With HSE06 with spin–orbit coupling, we obtain for electron transport in Ba1 O2 Sr1 (P4/mmm) a thermoelectric power at 600 K and a carrier density of 1e+18 cm⁻³ of -602 μV/K, a thermoelectric power at 600 K and a carrier density of 1e+19 cm⁻³ of -405 μV/K, a thermoelectric power at 600 K and a carrier density of 1e+20 cm⁻³ of -215 μV/K and a thermoelectric power at 600 K and a carrier density of 1e+21 cm⁻³ of -69 μV/K.

With r²SCAN, we obtain for Cu2 O2 Tl1 (Imma) a root-mean-square displacement of Tl along one axis at 298 K of 0.143 Å, a root-mean-square displacement of Cu along one axis at 298 K of 0.122 Å and a root-mean-square displacement of O along one axis at 298 K of 0.122 Å.

Calculations on europium stannate pyrochlore with r²SCAN yield a mean on-site interatomic force constant (IFC) for Eu of 190 N/m, a mean on-site interatomic force constant (IFC) for Sn of 424 N/m and a mean on-site interatomic force constant (IFC) for O of 194 N/m.

With HSE, we obtain for SrZnO2 (Pna21) an ε∞ of 3.33, an index of refraction of 1.83, a birefringence magnitude of 0.044, a reflectance R (hν < Eg) of 0.085 and an electronic polarizability of 6.55 Å³ per formula unit.

With r2SCAN+U, we obtain for V2O3F (Amm2) (at 600 K) a κph ∥ a of 11 W/m-K, a κ_lat (b axis) of 8.1 W/m-K and a c-axis lattice thermal conductivity of 4.2 W/m-K.

Calculations on copper tungsten sulfide (Cu₂WS₄) (P4̄2m) with HSE yield an ε∞ of 5.27, an index of refraction of 2.30, a birefringence magnitude of 0.394, a reflectance R (hν < Eg) of 0.154 and an electronic polarizability of 21.1 Å³ per formula unit.

Calculations on Ag4 O4 S1 Te1 (P2₁3) with r²SCAN yield a frequency of the strongest IR mode of 1020 cm^-1, an intensity of the strongest IR band of 1612 km/mol, a total IR intensity of 5163 km/mol and a highest infrared-active longitudinal optical mode frequency of 1139 cm^-1.

With r²SCAN, we obtain for Ag4 Se5 Te1 (I4/m) a root-mean-square displacement of Ag along one axis at 0 K of 0.046 Å, a root-mean-square displacement of Te along one axis at 0 K of 0.038 Å and a root-mean-square displacement of Se along one axis at 0 K of 0.052 Å.